When one CO molecule in OSG (SiCOH) with two methyl groups per three Si atoms (modeled as Si27C18O45H54) (guest at the saddle point, in the migration bottleneck of one glass model, centred 1.38 Å from the nearest atom before gas insertion, tightest contact O to H 2.39 Å) is calculated with r²SCAN+rVV10 (remark: the glass is a bond-switching model; one of the path's saddles is unconfirmed, so the barrier may be too low), the Bader charge of the molecule is -0.01 e, the bond length in the molecule is 1.136 Å, the largest displacement of an atom of the glass is 1.44 Å and the strain energy of the glass is 0.29 eV.
We ran r²SCAN+rVV10 on one N2 molecule in glassy SiO2 (single-cell bottleneck in a ring containing 7 silicon and 7 oxygen atoms, center-to-nearest-atom distance 2.23 Å in the pristine glass, closest approach 2.54 Å between N and O, evaluated at the transition state) (remark: a learned potential made the glass) and found that its Bader charge of the molecule is -0.02 e, its bond length in the molecule is 1.111 Å, its largest displacement of an atom of the glass is 0.31 Å and its strain energy of the glass is 0.30 eV.